Calculated properties

formula, space group, case, theory, remark, result
GaN, -, "Zn_Ga center, 25% Zn substitution", PBEsol, doubtful, net spin magnetic moment per cell 0.220 μB; highest spin moment of any atom 0.059 μB
CuI, "P3m1, No. 156", "Te_I center (site 3 of 6), 5.56% Te substitution", HSE06, doubtful, net spin magnetic moment per cell 0.000 μB; highest spin moment of any atom 0.000 μB
VScBr₆, "P3̄1m, No. 162", "Mg_Sc center, substituted fraction x = 1/6", LDA, -, net spin magnetic moment per cell 11 μB; highest spin moment of any atom 1.729 μB
TiHf₃O₈, "I4̄2m, No. 121", "neutral V_Hf center (8-fold site), 24-atom supercell", PBEsol, "doubtful: the moment doesn't fit the electron count, so bands are partly filled on this k-mesh", net spin magnetic moment per cell 2.749 μB; highest spin moment of any atom 0.452 μB
Hf3ZrO8, P-42m, "neutral Hf vacancy (site 1 of 2), 24-atom cell", r2SCAN, -, net spin magnetic moment per cell 4 μB; highest spin moment of any atom 0.676 μB
NbFeBa₂O₆, "P4/mmm, No. 123", "F_O center (next to 2 Fe), 16.7% F substitution", HSE06, not the ground state, net spin magnetic moment per cell 4.123 μB; highest spin moment of any atom 3.778 μB
Cd₂MgS₃, "P6₃mc, No. 186", "In_Cd center (site 2 of 2), substituted fraction x = 1/12", PBEsol, "doubtful: the moment doesn't fit the electron count, so bands are partly filled on this k-mesh", net spin magnetic moment per cell 0.778 μB; highest spin moment of any atom 0.230 μB
Ga4Al2N3P3, P3m1, "Cd substituting for Ga (site 1 of 4), 1 in 12", PBE+D3(BJ), doubtful, net spin magnetic moment per cell 0.000 μB; highest spin moment of any atom 0.000 μB
ZrO2, P42/nmc, "Nb substituting for Zr, 1 in 8", PBEsol, -, net spin magnetic moment per cell 1 μB; highest spin moment of any atom 0.430 μB
MoWSSe₃, "P3m1, No. 156", "Nb_W center (next to 6 Se), 16.7% Nb substitution", PBE+D3(BJ), doubtful, net spin magnetic moment per cell 0.178 μB; highest spin moment of any atom 0.030 μB
rutile (TiO₂), -, "F_O center, substituted fraction x = 1/16", r2SCAN, doubtful, net spin magnetic moment per cell 0.400 μB; highest spin moment of any atom 0.054 μB
MgSnP2, I-42d, "neutral P vacancy, 32-atom cell", PBE, -, net spin magnetic moment per cell 0.925 μB; highest spin moment of any atom 0.115 μB
PtSn₂S₄Se₂, -, "Sb_Se center in a sheet, substituted fraction x = 1/6", r2SCAN, doubtful, net spin magnetic moment per cell 1 μB
MgLi₆Cl₈ Suzuki phase, -, "neutral V_Cl center (6-fold site), 30-atom supercell", r2SCAN, -, net spin magnetic moment per cell 1 μB; highest spin moment of any atom 0.014 μB
2H-CrSe₂, -, "neutral V_Se center, (0001)-oriented, in-plane biaxial strain of +1%, supercell size 24 atoms", rev-vdW-DF2, doubtful, net spin magnetic moment per cell 4.083 μB; highest spin moment of any atom 1.695 μB
alpha-cristobalite SiO2, P41212, "neutral Si vacancy, 24-atom cell", RPBE, -, net spin magnetic moment per cell 4 μB; highest spin moment of any atom 0.768 μB
Al₂GaAsSb₂, "P3m1, No. 156", "Se_Sb center (next to 1 Al and 3 Ga), substituted fraction x = 1/8", PBE, doubtful, net spin magnetic moment per cell 0.204 μB; highest spin moment of any atom 0.015 μB
SnSiC2, P63mc, "Bi substituting for Sn, 12.5% Bi", PBE, "doubtful: the moment doesn't fit the electron count, so bands are partly filled on this k-mesh", net spin magnetic moment per cell 0.562 μB; highest spin moment of any atom 0.137 μB
Sn₂CdMgO₆, "R3, No. 146", "Al_Sn center (site 2 of 2), 25% Al substitution", PBEsol, -, net spin magnetic moment per cell 1.001 μB; highest spin moment of any atom 0.109 μB
In3GaSe3S, P3m1, "Hg substituting for Ga, under -1.6% of biaxial strain in the (0001) plane (on the ordered crystal's own axes), 1 in 4", PBEsol+D3(BJ), doubtful, net spin magnetic moment per cell 0.000 μB; highest spin moment of any atom 0.000 μB
Si2GeN4, P21/m, "neutral Ge vacancy, 28-atom cell", PBE, -, net spin magnetic moment per cell 4 μB; highest spin moment of any atom 0.643 μB
AuBe5-type Ni₅Zr, "F4̄3m, No. 216", "Pd_Ni center (6-fold site), 20% Pd substitution", PBE, -, net spin magnetic moment per cell 0.583 μB; highest spin moment of any atom 0.317 μB
FeAsCl, Pmn21, "neutral As vacancy, 24-atom cell", PBEsol, -, net spin magnetic moment per cell 5 μB; highest spin moment of any atom 1.869 μB
Ge₂As₂Te₅, "P3̄m1, No. 164", "neutral V_Te center (next to 3 As), 36-atom supercell", PBE, "doubtful: the moment doesn't fit the electron count, so bands are partly filled on this k-mesh", net spin magnetic moment per cell 1.556 μB; highest spin moment of any atom 0.315 μB